DFT results

formula & case & method & remark & stable charge state across the Si$_{0.75}$Ge$_{0.25}$ band gap [e] \\
\hline
interstitial O near the SiO$_{2}$/Si$_{0.75}$Ge$_{0.25}$(001) interface, with the Si$_{0.75}$Ge$_{0.25}$ strained to Si & 2.5 Å into the Si0.75Ge0.25 from interface 1, bonded to 2 Si at charge 0 & TASK & one site in one model; shallow levels aren't counted & 0.00 \\